Ti$_{5}$B$_{4}$N$_{3}$ [P$\bar{3}$m1, No. 164] / r2SCAN / min. optical phonon freq.: 138 cm⁻¹ / ω$_{max}$(Γ) without LO-TO splitting: 938 cm⁻¹ / rms vibrational wavenumber: 496 cm⁻¹
AuSCl [P2$_{1}$/c, No. 14] / r2SCAN+D4 / formation energy from the elements: -0.3 eV atom⁻¹
Na2Pb2O3 [C2/m] / r2SCAN / average effective mass of the heavier carrier: 3.04 m_0
TlSbS2 [R-3m] / PBE / net magnetization: 0.0 μB per atom
Ti$_{2}$Na$_{2}$Sb$_{2}$O [I4/mmm, No. 139] / r2SCAN / formation energy from the elements: -1.3 eV atom⁻¹
MoGaGe [I4mm] / r2SCAN / net magnetization: 0.0 μB per atom
molybdenite (MoS$_{2}$) [P6$_{3}$/mmc, No. 194] / r2SCAN+D4 / net magnetization: 0.0 μB per atom
Cs$_{3}$P$_{7}$ [P4$_{1}$, No. 76] / HSE06 / calculated energy band gap: 3.1 eV